Computed values

We ran DFT-r2SCAN on MoFe2Ni (I-4m2) and found that its magnitude of e²qQ/h at the Ni site is 7.26 MHz and its highest Ni NQR frequency is 3.63 MHz.
When BaPaBeAs3 (P21/m) is calculated with r²SCAN+rVV10, the theoretical smallest direct band-gap energy E$_{g}$,dir is 1.02 eV and the theoretical band gap including spin-orbit coupling is 0.78 eV.